| Formula | Symmetry | System | Functional | Result |
|---|---|---|---|---|
| rhombohedral Al₄C₃ | - | (112̄0) slab, 8.4 Å film | hybrid DFT (HSE06) | computed smallest direct gap 1.893 eV |
| zinc-blende TiC | F-43m | neutral Ti interstitial, 54-atom cell | DFT (PBEsol) | largest shift of a host atom 0.232 Å |